compound; space group; functional; result
KNaBa2(BO3)2; C2/m; DFT (r2SCAN); "mean Bader basin volume (K) 17.1 Å³; mean Bader basin volume (Na) 8.2 Å³; mean Bader basin volume (Ba) 23.8 Å³; mean Bader basin volume (B) 1.8 Å³; mean Bader basin volume (O) 16.3 Å³"
YPt4Al3; R-3m, #166; DFT (r2SCAN); "mean Bader basin volume (Y) 15.0 Å³; mean Bader basin volume (Pt) 25.8 Å³; mean Bader basin volume (Al) 5.4 Å³"
V5Cu; Cmmm, #65; DFT (r2SCAN); "mean Bader basin volume (V) 12.7 Å³; mean Bader basin volume (Cu) 15.5 Å³"
Y2Ni4PtGe3; P-4m2, #115; DFT (r2SCAN); "mean Bader basin volume (Y) 14.8 Å³; mean Bader basin volume (Ni) 14.2 Å³; mean Bader basin volume (Pt) 21.0 Å³; mean Bader basin volume (Ge) 17.4 Å³"
NbAu4Zn; P4/mmm; DFT (r2SCAN); "mean Bader basin volume (Nb) 14.0 Å³; mean Bader basin volume (Au) 19.1 Å³; mean Bader basin volume (Zn) 10.9 Å³"
MgIn6Bi; C2/m; DFT (r2SCAN); "mean Bader basin volume (Mg) 7.8 Å³; mean Bader basin volume (In) 30.6 Å³; mean Bader basin volume (Bi) 38.1 Å³"
SrSc2F8; C2/m, #12; DFT (r2SCAN); "mean Bader basin volume (Sr) 15.7 Å³; mean Bader basin volume (Sc) 8.0 Å³; mean Bader basin volume (F) 11.9 Å³"
Ca3Pt5Zn6; Pmmn, #59; DFT (r2SCAN); "mean Bader basin volume (Ca) 12.9 Å³; mean Bader basin volume (Pt) 25.3 Å³; mean Bader basin volume (Zn) 14.2 Å³"
Mg(H2PO2)2·6H2O; P42/nmc; r²SCAN+rVV10; "mean Bader basin volume (Mg) 4.5 Å³; mean Bader basin volume (H) 3.8 Å³; mean Bader basin volume (P) 4.9 Å³; mean Bader basin volume (O) 18.0 Å³"
Ca3CoGa3; C2/m; DFT (r2SCAN); "mean Bader basin volume (Ca) 15.6 Å³; mean Bader basin volume (Co) 20.3 Å³; mean Bader basin volume (Ga) 31.7 Å³"
EuLu2O4; Pnma, #62; DFT (r2SCAN); "mean Bader basin volume (Eu) 17.2 Å³; mean Bader basin volume (Lu) 11.8 Å³; mean Bader basin volume (O) 13.8 Å³"
BiHgBr5; C2/c; r²SCAN+rVV10; "mean Bader basin volume (Bi) 22.1 Å³; mean Bader basin volume (Hg) 26.1 Å³; mean Bader basin volume (Br) 38.0 Å³"
C10H16N10S2Zn; C2/c, #15; r²SCAN+rVV10; "mean Bader basin volume (Zn) 10.9 Å³; mean Bader basin volume (C) 9.3 Å³; mean Bader basin volume (N) 14.7 Å³; mean Bader basin volume (H) 5.8 Å³; mean Bader basin volume (S) 34.2 Å³"
K2MgGeTe4; I-42m, #121; r²SCAN+rVV10; "mean Bader basin volume (K) 21.4 Å³; mean Bader basin volume (Mg) 7.7 Å³; mean Bader basin volume (Ge) 19.6 Å³; mean Bader basin volume (Te) 47.5 Å³"
Mg2InGa9; P4/mmm; DFT (r2SCAN); "mean Bader basin volume (Mg) 6.3 Å³; mean Bader basin volume (In) 21.0 Å³; mean Bader basin volume (Ga) 21.1 Å³"
In3Ga7Sn2; P2/m; DFT (r2SCAN); "mean Bader basin volume (In) 24.4 Å³; mean Bader basin volume (Ga) 20.5 Å³; mean Bader basin volume (Sn) 28.5 Å³"